Crystal, Space group, System, Functional, Remark, Result
Bi2 La1, Cmce, -, rev-vdW-DF2, doubtful, DOS near E_F (about ±0.4 eV) 0.464 states/eV per atom
Li2Pd2PtSN8, C2/m, -, RPBE, -, DOS near E_F (about ±0.4 eV) 0.571 states/eV per atom
Al1 Cu1 Nb1 Ru1, Pmmm, "neutral point defect V_Ru, supercell size: 32 atoms", BLYP, -, DOS near E_F (about ±0.4 eV) 0.620 states/eV per atom
Hf1 N4 Ti1 Zr2, P2/m, "point defect S_N (next to 2 Hf, 1 Ti and 3 Zr), 25% S doping", optB86b-vdW, -, DOS near E_F (about ±0.4 eV) 0.357 states/eV per atom
Co2NiRhAg4Cu8, P4mm, -, DFT (LDA), -, DOS near E_F (about ±0.4 eV) 0.848 states/eV per atom; spin polarization around the Fermi energy -48.92 %; highest spin magnetic moment among all atomic sites 1.340 μB
Mo1 Nb1 S2 Se2, P-6m2, "point defect Cl_Se, 25% Cl doping", DFT (r2SCAN), -, DOS near E_F (about ±0.4 eV) 0.594 states/eV per atom
C5 Mo1 Si4, R3m, "point defect N_C (site 1 of 5), 6.67% N doping", GFN1-xTB (tight binding), "doubtful: the average over energy may be far from the value at the Fermi level itself, and can even change the other way", DOS near E_F (about ±0.4 eV) 0.311 states/eV per atom
P-Ti3AlC, -, "neutral point defect V_C, supercell size: 40 atoms", DFT-PBEsol, -, DOS near E_F (about ±0.4 eV) 0.747 states/eV per atom
gamma-MoC, -, "point defect Fe_Mo, 25% Fe doping", DFT-PBEsol, -, DOS near E_F (about ±0.4 eV) 0.293 states/eV per atom
Co1 Ge1 Ni1 Si1, Pmn21, "point defect Ga_Co, 12.5% Ga doping", DFT-PBEsol, -, DOS near E_F (about ±0.4 eV) 0.330 states/eV per atom
Heusler LiPd2Ga, Fm-3m, -, AM05, doubtful, DOS near E_F (about ±0.4 eV) 0.361 states/eV per atom
Ag1 Ga4, Ccce, -, DFT (LDA), -, DOS near E_F (about ±0.4 eV) 0.349 states/eV per atom
Mn1 S2 Zn1, P4/mmm, -, DFT-PBEsol, -, DOS near E_F (about ±0.4 eV) 0.364 states/eV per atom; spin polarization around the Fermi energy -21.31 %; highest spin magnetic moment among all atomic sites 3.719 μB
Ni1 Pd5, P-3m1, "point defect Cd_Pd (site 1 of 3), substitution level 1/20", DFT-PBE, -, DOS near E_F (about ±0.4 eV) 1.365 states/eV per atom; spin polarization around the Fermi energy -36.28 %; highest spin magnetic moment among all atomic sites 0.951 μB
Ge2 Mo1 Si2 Ta1, I41md, -, r²SCAN+SOC, -, "DOS near E_F (about ±0.4 eV) 0.285 states/eV per atom; energy of mixing ΔE_mix (reference states: TaGeSi and MoGeSi, both in space group I4mm) 19.01 meV/atom"
Ba1 P2 Pd2, P4/mmm, "point defect La_Ba, 25% La doping", DFT-PBE, -, DOS near E_F (about ±0.4 eV) 0.349 states/eV per atom
C1 Hf1, I4/mmm, "point defect Sc_Hf, 6.25% Sc-doped, under +0.5% (001) epitaxial strain", DFT-PBEsol, -, DOS near E_F (about ±0.4 eV) 0.153 states/eV per atom
S4 Ta1 W1, P-6m2, "point defect Br_S (next to 3 Ta), substitution level 1/16", vdW-DF-cx, -, DOS near E_F (about ±0.4 eV) 0.245 states/eV per atom
TaTe2, -, sheet, DFT (LDA), doubtful, DOS near E_F (about ±0.4 eV) 0.578 states/eV per atom
C3 Hf2 Ti1, P-3m1, "neutral point defect V_Ti, supercell size: 24 atoms", DFT (r2SCAN), -, DOS near E_F (about ±0.4 eV) 0.267 states/eV per atom
Co3 Fe2 Ni3, P-4m2, "point defect Pd_Ni (next to 4 Co, 4 Fe and 4 Ni), 16.7% Pd doping", DFT (r2SCAN), -, DOS near E_F (about ±0.4 eV) 0.631 states/eV per atom; spin polarization around the Fermi energy -60.25 %; net magnetic moment of the simulation cell (spin only) 25.44 μB; highest spin magnetic moment among all atomic sites 3.044 μB
Pt1 Se4 Sn1, P-3m1, -, optB88-vdW, -, DOS near E_F (about ±0.4 eV) 0.206 states/eV per atom
B4 Mg1 Sc1, Pmmm, "neutral point defect V_Mg, supercell size: 24 atoms", RPBE, -, DOS near E_F (about ±0.4 eV) 0.206 states/eV per atom
PdNiSi, P-62m, "Ge substituting for Si (next to 3 Ni and 6 Pd), 16.7% Ge", DFT-PBEsol, -, DOS near E_F (about ±0.4 eV) 0.275 states/eV per atom
Cu2H, C2/m, "neutral B interstitial, 36-atom cell", DFT-PBE, -, DOS near E_F (about ±0.4 eV) 0.175 states/eV per atom
Al3 Cu1 Ni1 Pt1, R3m, "point defect Fe_Ni, substitution level 1/4", optB86b-vdW, -, DOS near E_F (about ±0.4 eV) 0.550 states/eV per atom; spin polarization around the Fermi energy -17.74 %; net magnetic moment of the simulation cell (spin only) 3.159 μB; highest spin magnetic moment among all atomic sites 2.791 μB
Ga2AsI, Cm, -, DFT (LDA), -, DOS near E_F (about ±0.4 eV) 0.164 states/eV per atom
FeRhSi, P-62m, -, DFT-PBEsol, -, DOS near E_F (about ±0.4 eV) 0.793 states/eV per atom; spin polarization around the Fermi energy -53.55 %; highest spin magnetic moment among all atomic sites 2.505 μB
Au, Fm-3m, "point defect Co_Au, substitution level 1/27", DFT (LDA), -, DOS near E_F (about ±0.4 eV) 0.482 states/eV per atom; spin polarization around the Fermi energy -28.25 %; net magnetic moment of the simulation cell (spin only) 1.891 μB; highest spin magnetic moment among all atomic sites 1.640 μB
L12 PtCu3, -, -, DFT-PBE, -, DOS near E_F (about ±0.4 eV) 0.424 states/eV per atom; isotropic shear modulus μ (Hill approximation) 54.94 GPa; VRH Young's modulus 148.7 GPa; elastic tensor component C11 210.6 GPa; elastic tensor component C12 147.9 GPa; elastic tensor component C44 79.95 GPa
NiAs-type AlAs, -, "neutral point defect V_As, supercell size: 72 atoms", revPBE+D3(BJ), doubtful, DOS near E_F (about ±0.4 eV) 0.172 states/eV per atom
Hf3NbN4, Pm-3m, -, DFT-PBE, -, DOS near E_F (about ±0.4 eV) 0.370 states/eV per atom